Calculated properties

compound	space group	theory	remark	result
hexagonal GaS2V	P-6m2	r2SCAN	-	mean Bader basin volume (Ga) 20.9 Å³; mean Bader basin volume (V) 8.8 Å³; mean Bader basin volume (S) 19.7 Å³
trigonal Cl6CsRbZr	P-31c	HSE06	-	theoretical band gap 5.07 eV
monoclinic Ba2GePt	P2_1/m	r2SCAN	-	interband ε2 (3 eV) 9.5; interband ε2 (5 eV) 7.3
tetragonal AlIn2Ti3	P4/mmm	r2SCAN	-	field gradient Vzz (In) -12.3 ×10²¹ V/m²; field gradient's asymmetry (In) 0.00; quadrupole coupling size (In) 229 MHz; highest NQR line (In) 38.2 MHz; field gradient Vzz (Al) -2.46 ×10²¹ V/m²; field gradient's asymmetry (Al) 0.00
monoclinic BiGe2Se3Y6	C2/m	r2SCAN+rVV10	-	field gradient Vzz (Ge) 1.04 ×10²¹ V/m²; field gradient's asymmetry (Ge) 0.08; quadrupole coupling size (Ge) 4.92 MHz; highest NQR line (Ge) 0.820 MHz; field gradient Vzz (Bi) 4.32 ×10²¹ V/m²; field gradient's asymmetry (Bi) 0.32
orthorhombic MgSb2	Immm	r2SCAN+rVV10	metallic, and in good metals electrons carry most of the heat	bulk over shear modulus 2.09; longitudinal sound speed 4.04 km/s; transverse sound speed 2.18 km/s; mean sound speed 2.44 km/s; Debye temperature 245 K; minimum lattice thermal conductivity 0.53 W/(m K)
orthorhombic Ca2PdSr	Cmcm	r2SCAN	-	width of hyperbolic range 0.00 eV; mean interband ε2 from 800 to 2500 nm 35
monoclinic BiRuSc4	C2/c	r2SCAN	-	states at the Fermi level per eV per atom of its element (Sc 3d) 0.84; states at the Fermi level per eV per atom of its element (Ru 4d) 0.13; states at the Fermi level per eV per atom of its element (Bi 6s) 0.012; states at the Fermi level per eV per atom of its element (Bi 6p) 0.13
monoclinic C4Ca2LaRu	C2/m	r2SCAN	-	electrons per atom (filled shells, La 5d) 2.1; band centre from the Fermi level (filled shells, La 5d) -2.94 eV; electrons per atom (filled shells, La 4f) 0.3; band centre from the Fermi level (filled shells, La 4f) -1.98 eV; electrons per atom (filled shells, Ru 4d) 7.3; band centre from the Fermi level (filled shells, Ru 4d) -2.34 eV
tetragonal BaFSbTe2	P4/nmm	r2SCAN+rVV10	-	electron density of states mass 2.0 m_e; effective density of conduction states at 300 K 7.1e+19 per cm³; distance to the next conduction band 0.00 eV; hole mass 0.086 m_e; hole density of states mass 0.58 m_e; effective density of valence states at 300 K 1.1e+19 per cm³
rhombohedral AlRhSc4Zn2	R-3m	r2SCAN	-	electrons per atom (filled shells, Al 3p) 2.9; band centre from the Fermi level (filled shells, Al 3p) -2.32 eV
Pd2Au5In4	P2/m	r2SCAN	-	volume 18.7 Å³ per atom
Ti4NbZn	C2/m	r2SCAN	-	shear modulus 48.9 GPa; Young's modulus 129 GPa; Poisson ratio 0.32; density 5.82 g/cm³; hydrostatic bulk modulus 120 GPa; universal anisotropy index 1.9
Y6Sc2Al	P42/mnm	r2SCAN	-	nearest neighbours (Y–Al) 3.13 Å; nearest neighbours (Y–Sc) 3.26 Å
tetragonal PtSn3Y	I4mm	r2SCAN	-	interband ε2 (0.5 eV) 36; interband ε2 (0.75 eV) 38; interband ε2 (1 eV) 38; interband ε2 (1.25 eV) 37; interband ε2 (1.5 eV) 33; interband ε2 (2 eV) 33
monoclinic Ga4O8Ti	C2/m	r2SCAN	-	gap slope with pressure 26.3 meV/GPa; theoretical gap slope with log volume -4.29 eV; theoretical least direct gap slope with log volume -4.38 eV; hydrostatic bulk modulus 163 GPa